Computed values

| formula | space group | case | functional | theoretical lowest direct band-gap energy E_dir [eV] |
|---|---|---|---|---|
| Ge₃N₄ (trigermanium tetranitride) | P31c, no. 159 | - | DFT-PBE | 2.290 |
| Ge₃Si₃N₈ | P6̄, no. 174 | -3% axial strain in the [112̄0] direction | HSE06@PBE | 4.846 |